First-principles data

formula & system & theory & net magnetization [μ_B/atom] \\
\hline
T′-praseodymium cuprate & (001) biaxial strain, ε = +2.4% & PBE & 0.50 \\
antiperovskite Fe$_{3}$GaN & ferromagnetic configuration & revPBE & 1.06 \\